Computed values

La2O3 glass, reaction La-O + HF → La-F + H-O of one molecule with one La-O bond, product state at one 2.36 Å bond chosen for a low-energy transition state, attacked La bonded to 6 O, leaving O bonded to 3 La at 106° and 106° to that bond; r2SCAN+rVV10 (remark: a learned potential made the glass; other bonds change too; the molecule falls apart with no barrier; the attacked bond doesn't fully break); distance of the departing oxygen atom from the attacked lanthanum atom: 2.70 Å; interatomic distance from the attacked La center to the F of the reacting molecule: 3.02 Å; distance between the attacking molecule's fluorine and the transferring hydrogen: 1.96 Å; r(leaving O···transferred H): 0.98 Å
LaAlO3 glass, reaction La-O + NH3 → La-NH2 + H-O of one molecule with one La-O bond, product state at one 2.28 Å bond chosen for a low-energy transition state, attacked La bonded to 6 O, leaving O bonded to 3 La at 103° and 114° to that bond; r2SCAN+rVV10 (remark: a learned potential made the glass; other bonds change too; the attacked bond doesn't fully break); distance of the departing oxygen atom from the attacked lanthanum atom: 2.49 Å; interatomic distance from the attacked La center to the N of the reacting molecule: 2.65 Å; distance between the attacking molecule's nitrogen and the transferring hydrogen: 2.45 Å; r(leaving O···transferred H): 0.97 Å